Simulation summary

compound & case & method & remark & result \\
\hline
Ga0.4Sn0.33In0.27O1.66 glass & - & r²SCAN+rVV10 & a learned potential made the glass & Cahill-Pohl minimum thermal conductivity at 300 K 0.99 W/(m·K); Cahill-Pohl minimum thermal conductivity at high temperature 1.1 W/(m·K); longitudinal acoustic velocity 5.36 km/s; transverse sound velocity 2.77 km/s \\
amorphous Nb55Si45 oxide & - & r²SCAN+rVV10 & a learned potential made the glass; the cells have voids & average Nb Born effective charge Z* 5.48 e; average O Born effective charge Z* -2.08 e; average Si Born effective charge Z* 3.79 e \\
amorphous Bi59Nb41 oxide & - & r²SCAN+rVV10 & a learned potential made the glass & mass density ρ_m 6.983 g/cm^3; modulus of elasticity in tension 63.212 GPa; average cation CN 5.672; bond length averaged over all bonds 2.184 angstrom; formation energy -2.105 eV atom⁻¹ \\
Ni0.6W0.09Si0.09N0.22 glass & - & r2SCAN & a learned potential made the glass; this method failed its lab check & overall thermal conductivity λ at 300 K 4.56 W/(m·K); κ_e at 300 K 3.92 W/(m·K); vibrational thermal conductivity κ_vib (300 K) 0.64 W/(m·K) \\
non-crystalline W0.4Ni0.25Si0.1P0.25 & - & r2SCAN & a learned potential made the glass; this method failed its lab check & thermal conductivity at 600 K 7.29 W/(m·K) \\
Si0.46B0.3P0.24O1.97 glass & - & r²SCAN+rVV10 & a learned potential made the glass; this method failed its lab check; its conductivities tend to be low & thermal conductivity at 100 K from Allen-Feldman theory 0.377 W/(m·K); thermal conductivity at 150 K from Allen-Feldman theory 0.517 W/(m·K); thermal conductivity at 200 K from Allen-Feldman theory 0.619 W/(m·K); thermal conductivity at 250 K from Allen-Feldman theory 0.694 W/(m·K); thermal conductivity at 400 K from Allen-Feldman theory 0.835 W/(m·K); thermal conductivity at 500 K from Allen-Feldman theory 0.890 W/(m·K) \\
Al–Hf–O glass (25 at.% Al, 12.5 at.% Hf and 62.5 at.% O) & missing aluminum atom, site-to-site average & HSE06 & this method missed its lab check; a learned potential made the glass; only 3 of 6 sites gave a value & vertical defect level above E_v, charge state -3 to -2 0.67 eV; vertical charge transition level below the CBM, charge -3 to -2 5.08 eV \\
Sr–Ti–O glass (20 at.% Sr, 20 at.% Ti and 60 at.% O) & - & r2SCAN & a learned potential made the glass & calculated band gap including tail states 3.46 eV \\
silicon calcium oxynitride glass (Ca/(Si+Ca) = 0.47, N/(N+O) = 0.37) & - & r²SCAN+rVV10 & a learned potential made the glass; this method failed its lab check; its conductivities tend to be low & thermal conductivity at 100 K from Allen-Feldman theory 0.476 W/(m·K); thermal conductivity at 150 K from Allen-Feldman theory 0.659 W/(m·K); thermal conductivity at 200 K from Allen-Feldman theory 0.780 W/(m·K); thermal conductivity at 250 K from Allen-Feldman theory 0.863 W/(m·K); thermal conductivity at 400 K from Allen-Feldman theory 1.00 W/(m·K); thermal conductivity at 500 K from Allen-Feldman theory 1.05 W/(m·K) \\
amorphous Ge31S36Se33 & - & r²SCAN+rVV10 & a learned potential made the glass; this method failed its lab check; its conductivities tend to be low & thermal conductivity at 100 K from Allen-Feldman theory 0.137 W/(m·K); thermal conductivity at 150 K from Allen-Feldman theory 0.150 W/(m·K); thermal conductivity at 200 K from Allen-Feldman theory 0.156 W/(m·K); thermal conductivity at 250 K from Allen-Feldman theory 0.160 W/(m·K); thermal conductivity at 400 K from Allen-Feldman theory 0.165 W/(m·K); thermal conductivity at 500 K from Allen-Feldman theory 0.166 W/(m·K) \\
Ga0.1As0.16Te0.74 glass & - & r²SCAN+rVV10 & a learned potential made the glass & dens. 5.53 g/cm^3 \\
amorphous Hf60Y16Zr16Mg8 oxide & - & r²SCAN+rVV10 & a learned potential made the glass; this method failed its lab check; its conductivities tend to be low & thermal conductivity at 100 K from Allen-Feldman theory 0.426 W/(m·K); thermal conductivity at 150 K from Allen-Feldman theory 0.596 W/(m·K); thermal conductivity at 200 K from Allen-Feldman theory 0.722 W/(m·K); thermal conductivity at 250 K from Allen-Feldman theory 0.812 W/(m·K); thermal conductivity at 400 K from Allen-Feldman theory 0.953 W/(m·K); thermal conductivity at 500 K from Allen-Feldman theory 0.996 W/(m·K) \\